Ag$_{4}$Al(100) surface (I4/m, tetragonal) (9.5 Å slab) was studied in HSE06 (remark: doubtful: it includes the strain energy of another functional's geometry), where its surface formation energy equals 1.04 J m-2.
Within MACE-MPA-0 (machine-learned potential), Cd$_{5}$S$_{2}$Se$_{3}$(100) surface (C2, monoclinic) (9.5 Å slab) is found to have a surface formation energy of 0.57 J m-2.